Computed values

[PBE0-D3(BJ)//ωB97X-D3(BJ)] gas-phase ion-pair formation e⁻ + LaH(OEt)2 → LaH(OEt)⁺ + OEt⁻ + e⁻ (remark: not checked against measurements): thermochemical threshold energy at 0 K = 8.19 eV
[r2SCAN+rVV10 on rescaled rev-vdW-DF2 geometries] substitutional Co impurity at a lattice site 0.3 Å beneath the (10-11) surface of Ru (remark: the same calculation in rev-vdW-DF2 missed its lab check on pure metals): substitution energy (Co taken from ferromagnetic solid Co, Ru returned to solid Ru) = 0.14 eV
[TASK on r2SCAN geometries] P-substituted ZnO (P63mc, Zn-site dopant fraction 6.25%, dopant concentration 2.6×10²¹ cm⁻³), periodic array of neutral dopants, at the undoped r2SCAN lattice, site symmetry m, no spin-orbit coupling (remark: not checked against measurements): shift of the valence band edge on doping (aligned at the host's cores) = -0.014 eV, spectral weight kept by the valence band edge = 62 %, share of the valence band edge on P = 0.9 %, shift of the conduction band edge on doping (aligned at the host's cores) = 0.393 eV, spectral weight kept by the conduction band edge = 74 %, share of the conduction band edge on P = 8.7 %
[r²SCAN] Zn2SnO4 (P4122) doped with Ce on 6.25% of the Sn sites (7.7×10²⁰ cm⁻³), periodic array of neutral dopants, at the undoped r2SCAN lattice, no spin-orbit coupling (remark: not checked against measurements): number of free carriers per dopant in the host's bands = 0.00
[optB88-vdW//rev-vdW-DF2] SiBrI3* → SiI3* + Br* on Si-terminated HfSi(210) (b < c < a) (remark: the same calculation in rev-vdW-DF2 missed its lab check; it probably has a faster way to split; a reactant or product has no intact minimum): energy of the transition state relative to the gas-phase reactant = -3.33 eV
[r2SCAN+rVV10] Pr-doped polar orthorhombic HfO2 (Pca2₁) with Pr on 6.25% of cation sites and charge-compensating vacancies on 1.56% of O sites, stress-free, one quasi-random Hf30Pr2O63 cell, uniform polarization reversal with oxygen crossing the cation planes, through Pbcm (remark: 4f levels left out): volume per cation site (at the transition state) = 33.04 Å³, calculated band gap (at the transition state) = 3.89 eV
[PBEsol at r2SCAN's lattice] zincblende gallium phosphide, P_Ga, charge +1, Td symmetry, local vibrational mode: the highest of 2, mostly of atoms other than the defect's P, in a phonon gap (remark: its lab check passed, but had no case like this; the cell may be too small): harmonic wavenumber (64-site cell, one k-point) = 270 cm-1
[LC-ωPBE] silicon dangling bond with two Si neighbors and one O neighbor, near the interface between Si(001) and Al2O3, 0.6 Å into the Si from interface 2, the lower (001) face of Si against Al2O3, total charge 0, reaction: Si• + HCl → Si-Cl + H (remark: one path at one site in one model; the released atom ends up bonded, not free; an end point may not be fully relaxed; more than one step, with one saddle converged; not checked against measurements): forward barrier = 0.03 eV, reverse barrier = 1.40 eV
[ωB97M-V/SMD//B3LYP-D4] first transition state for hydrolysis of the Si-O bond of the SiO2 cluster model Si(OSiH3)F2-OSiH3 in aqueous solution, 4 further explicit waters, in pure water, associative path; at this point: Si-O forms: Si-O Wiberg bond order (bond to the leaving group) = 0.76, intrinsic atomic orbital charge on the central Si = 2.01 e, intrinsic atomic orbital charge on the leaving O = -1.01 e, Si-O Wiberg bond order (forming bond) = 0.20
[LAK ΔSCF on r2SCAN geometries] amorphous In-Zn-O with In:Zn = 1:2, O atom (neighbours Zn at 1.99 Å (which has 4 O), Zn at 2.09 Å (4 O), In at 2.10 Å (5 O), In at 2.25 Å (6 O); 1.68 Å from the defect) at an O vacancy (charge +2; the missing O was bonded to 2 In and 2 Zn; nearest metals Zn at 1.9 Å, In at 1.9 Å, Zn at 2.0 Å, In at 2.5 Å and Zn at 3.0 Å) (remark: not checked against measurements; a learned potential made the glass; without the cell's charged background, about 0.2 eV higher per unit of positive charge): core-level O 1s binding-energy shift (relative to its element's mean in the defect-free film) = 0.49 eV
[binary-encounter-Bethe (BEB) theory on G0W0 levels//ωB97X-D3(BJ)] gaseous Zn(CF3), name: (trifluoromethyl)zinc (remark: not checked against measurements): total electron-impact ionization cross section at 10 eV = 0.142 Å², total electron-impact ionization cross section at 12 eV = 0.361 Å², total electron-impact ionization cross section at 15 eV = 0.795 Å², total electron-impact ionization cross section at 20 eV = 1.97 Å², total electron-impact ionization cross section at 30 eV = 4.40 Å², total electron-impact ionization cross section at 50 eV = 6.94 Å²
[r2SCAN ΔSCF on r2SCAN+rVV10 geometries] Si(100)-(2×1) with two Cl atoms per dimer, one at each end, Ti atom (in C4H12O4Ti; bonded to 4 O, and to Cl of the surface) of reacted Ti(OMe)4 (turned into C4H12ClO4Ti (with Cl from the slab, on Si)), coverage 0.85 per nm² (remark: its lab check passed, but had no case like this; its calibration, in a metal, may not carry over; other products may be lower; less sure, as electrons probably drifted into a level that the hole pulls down; less sure for a transition metal in a compound): core-level Ti 2p3/2 binding energy (from the vacuum level of the adsorbate-free surface, calibrated to one measured line) = 462.75 eV
[RPBE ΔSCF on r2SCAN+rVV10 geometries] clean TiN(100), surface Ti atom (bonded to 5 N and H; 0.1 Å below the adsorbate-free surface's top heavy atom; one of 3 alike) beside the adsorbed product of the step SiH3(NSi2H6) → SiH3* + NSi2H6*, coverage 0.86 per nm² (remark: its lab check passed, but had no case like this; the program warned about the relaxation's electronic state; the product may have lower forms): core-level Ti 2p3/2 binding-energy shift (relative to the substrate's own line) = 0.01 eV
[r2SCAN on r2SCAN+rVV10 geometries] clean Mo(110), N atom (bonded to 2 C and Ta) of intact adsorbed Ta(NtBu)(NEt2)3, coverage 0.65 per nm²: Bader charge of N (ground state) = -1.26 e, Bader charge of N (with the core hole, counting its charge) = -1.18 e, adsorbate's gain of Bader electrons with the core hole (which overstates the charge transfer) = 0.77
[r²SCAN] amorphous mixed oxide of indium, gallium and zinc in the atomic proportions 5:1:6, Zn atom (bonded to 3 O; 2.55 Å from the defect) at interstitial H (charge -1; as a hydroxyl; nearest metals Zn at 2.5 Å, Zn at 2.6 Å, Ga at 2.6 Å, Zn at 2.7 Å and Zn at 3.0 Å) (remark: not checked against measurements; a learned potential made the glass; it may ionize in a larger cell; metals trap two of the electrons, and in HSE06 such forms are almost never as stable as charge +1; includes a lasting rearrangement of the glass; without the cell's charged background, about 0.2 eV higher per unit of positive charge; with the core hole its sign may differ): initial-state Zn 1s binding-energy shift (relative to its element's mean in the defect-free film) = 0.62 eV, initial-state Zn 1s binding-energy shift (relative to the same atom without the defect) = -0.22 eV
[HSE06] rutile GeO2 (P42/mnm), Tc on Ge's site, net spin 3 μB at charge 0 and 2 μB at charge -1 (remark: such values missed their lab check): emission width at 0 K (hole capture at charge -1) = 0.55 eV
[r²SCAN] three-N-backbonded Si dangling bond plus OH near the interface between Si3N4 and the polar faces of Al0.25Ga0.75N, 1.0 Å into the amorphous Si3N4 from interface 2, the N face, (000-1), of Al0.25Ga0.75N against Si3N4 (remark: one site in one model; shallow levels aren't counted; a lower structure may be missing): stable charge across the gap of Al0.25Ga0.75N = 0.00 e
[ωB97X-D3(BJ)] product complex of the gas-phase silylation Cu(iPr-amd) + SiHCl3 → Cu(SiCl3) + HiPr-amd, singlet; HiPr-amd: N,N'-diisopropylacetamidine, iPr-amd: N,N'-diisopropylacetamidinate: H-N distance (bond that the reaction forms) = 1.01 Å, H-N Mayer bond order (bond that the reaction forms) = 0.98
[rev-vdW-DF2] an adlayer of atomic C on Ir(100), 1.19 nm² cell: mean formation energy per adsorbate (0.8 per nm², against CH4(g) and H2(g)) = 0.90 eV, mean formation energy per adsorbate (3.4 per nm², against CH4(g) and H2(g)) = 0.90 eV, mean formation energy per adsorbate (5.0 per nm², against CH4(g) and H2(g)) = 0.98 eV, mean formation energy per adsorbate (6.7 per nm², against CH4(g) and H2(g)) = 1.02 eV
[DD-PBE0 on HSE06 geometries] monoclinic hafnium oxide (P21/c, no. 14), nearest-neighbor Zr_Hf–C_O pair, charge +3, spin 1/2, on the O site with 3 Hf at a mean 2.08 Å, about C1 symmetry, nucleus: Hf with 7 O at 2.07 to 2.20 Å, 2.91 Å from the atom with the most spin: net spin on the atom (in its Voronoi cell) = 0.008 electrons
[PBEsol on HSE06 geometries] monoclinic ZrO2 (P21/c), F on O's site next to N on O's site, charge +1, spin 1/2, on the O site with 3 Zr at a mean 2.09 Å and the O site with 3 Zr at a mean 2.09 Å, about C1 symmetry, nucleus: F with 3 Zr at 2.17 to 2.35 Å, part of the defect, 2.6 Å from the atom with the most spin (remark: this charge is never the stable one; in a test radical the isotropic part was over 25% off the all-electron value): isotropic ¹⁹F hyperfine coupling a = -7.80 MHz, axial ¹⁹F hyperfine coupling b (A∥ = a + 2b) = -2.73 MHz
[transition-state theory on r2SCAN+rVV10] amorphous SiO2 with 4.1 OH groups per square nanometer, reaction O-Si(OMe)3* + H2O → O-Si(OH)(OMe)2* + MeOH (co-reactant's ligand exchange; following O-H* + Si(OMe)4 → O-Si(OMe)3* + MeOH; the grafted Si is bonded to one O of the surface), 1.45 nm² cell (remark: this method missed its lab check on barriers; a higher saddle may lie on the way; one patch of a glass that a learned potential made): log10 of the rate constant of crossing the barrier in s⁻¹ (from the adsorbed state, 300 °C) = 3.0, log10 of the rate constant of crossing the barrier in s⁻¹ (from the adsorbed state, 400 °C) = 4.2
[r2SCAN+rVV10] antipolar orthorhombic (Pbca) HfO2 with Y on 12.5% of the cation sites, Ti on 6.25% of the cation sites and compensating vacancies on 3.12% of the O sites, stress-free, one quasi-random Hf26Y4Ti2O62 cell (remark: not checked against measurements): shortest edge of the pseudocubic cell = 5.029 Å, middle edge of the pseudocubic cell = 5.095 Å, longest edge of the pseudocubic cell = 5.231 Å
[ωB97M-V/SMD//B3LYP-D4] oxidation of the Si-Si bond in the silicon cluster model Si(SiH3)2(OH)-SiH3 by H2O2 in aqueous solution, 4 further explicit waters, etchant at 1 mol/L, multistep oxidation (remark: this method missed its lab check): gas-phase electronic part of the Gibbs energy barrier at 25 °C = 36.8 kJ/mol, continuum solvation part of the Gibbs energy barrier at 25 °C = -4.0 kJ/mol, zero-point part of the Gibbs energy barrier at 25 °C = 1.8 kJ/mol, thermal enthalpy part of the Gibbs energy barrier at 25 °C = -2.9 kJ/mol, entropic (-TΔS) part of the Gibbs energy barrier at 25 °C = 60.3 kJ/mol
[DD-PBE0 on HSE06 geometries] wurtzite aluminum nitride, nearest-neighbor S_N–Li_Al pair, charge +2, spin 3/2, about C3v symmetry, nucleus: Al with 4 N at 1.85 to 1.94 Å and 1 Li at 2.58 Å, 1.94 Å from the atom with the most spin, mean of 3 alike (remark: the ground state is unsure): quadrupole coupling eQVzz/h of ²⁷Al = 8.69 MHz, net spin on the atom (in its Voronoi cell) = 0.005 electrons
[detailed balance with unit sticking on optB88-vdW//rev-vdW-DF2] Ti(CH3)Cl3 adsorbed on Ti5Si3(0001) exposing both Si and Ti atoms (remark: the same calculation in rev-vdW-DF2 missed its lab check on binding energies; the program warned about an electronic state; some starts fell apart, so it may be short-lived): log10 of the desorption rate constant in s⁻¹ (200 °C) = -10.8, log10 of the desorption rate constant in s⁻¹ (300 °C) = -5.8, log10 of the desorption rate constant in s⁻¹ (400 °C) = -2.3
[optB88-vdW//rev-vdW-DF2] SiH3CH3 adsorbed on Si-terminated PtSi(011) (axes b < a < c) precovered with 3.8 CH3 per nm², 1.58 nm² cell (remark: the same calculation in rev-vdW-DF2 missed its lab check on clean surfaces): adsorption energy (negative if bound) = -0.43 eV, change in adsorption energy from the clean surface (positive if weaker) = -0.04 eV
[r²SCAN] amorphous In-Ga-Zn oxide (In:Ga:Zn = 1:1:2), In atom (neighbours O at 2.05, 2.11, 2.11, 2.12 and 2.13 Å; nearest metal Zn at 2.94 Å; 5.02 Å from the defect) at an O vacancy with one H 3.4 Å away (charge 0; as H on metal; the missing O was bonded to 2 Ga and 1 Zn; the metals nearest to the vacant site are Ga at 1.3 Å, Ga at 2.0 Å, Zn at 2.6 Å, Zn at 3.1 Å and Zn at 3.4 Å) (remark: a learned potential made the glass; this form is never the stable one in HSE06): net s spin on the atom (in its PAW sphere) = 0.003 electrons, net p spin on the atom (in its PAW sphere) = 0.003 electrons, net d spin on the atom (in its PAW sphere) = 0.001 electrons
[RPBE//rev-vdW-DF2] transfer of hfac from adsorbed SiOC(CF3)(CHC(CF3)(O)) to the Rh(100) surface to leave an adsorbed Si atom, hfac: hexafluoroacetylacetonate (remark: not checked against measurements): reaction energy (each species adsorbed separately) = -0.13 eV
[r2SCAN ΔSCF] amorphous In-Ga-Zn oxide (In:Ga:Zn = 3:2:1), nearest metal to an H on metal at interstitial H (charge -1) (remark: not checked against measurements; a learned potential made the glass; without the cell's charged background, about 0.2 eV higher per unit of positive charge; some sites include a lasting rearrangement of the glass; most sites probably have a lower form): core-level Ga 2p binding-energy shift (relative to its element's mean in the defect-free film, mean over 9 sites where that is Ga) = -0.21 eV, core-level Ga 2p binding-energy shift (relative to its element's mean in the defect-free film, lowest of 9 sites where that is Ga) = -0.45 eV, core-level Ga 2p binding-energy shift (relative to its element's mean in the defect-free film, highest of 9 sites where that is Ga) = 0.10 eV, core-level Ga 2p binding-energy shift (relative to its element's mean in the defect-free film, mean over the 3 sites where it's bonded to 3 O and 1 H) = -0.07 eV, core-level Ga 2p binding-energy shift (relative to its element's mean in the defect-free film, mean over the 4 sites where it's bonded to 4 O and 1 H) = -0.22 eV, core-level Zn 2p binding-energy shift (relative to its element's mean in the defect-free film, mean over 7 sites where that is Zn) = -0.12 eV
[optB88-vdW//rev-vdW-DF2] splitting of CH2C(C)CH* into CH2CC* + CH* on the mixed aluminum/ruthenium-terminated RuAl(110) surface (remark: not checked against measurements): reaction energy (each species adsorbed separately) = -0.52 eV
[ωB97X-D3(BJ)] intermediate in the gas-phase ligand metathesis MoOCl3 + Zn(C2H5)2 → MoO(C2H5)Cl2 + Zn(C2H5)Cl, doublet, with both the old and the new bonds, off the path: Mo-Cl distance (bond that the reaction breaks) = 2.35 Å, Mo-Cl Mayer bond order (bond that the reaction breaks) = 0.83, Zn-C distance (bond that the reaction breaks) = 2.24 Å, Zn-C Mayer bond order (bond that the reaction breaks) = 0.35, Mo-C distance (bond that the reaction forms) = 2.28 Å, Mo-C Mayer bond order (bond that the reaction forms) = 0.71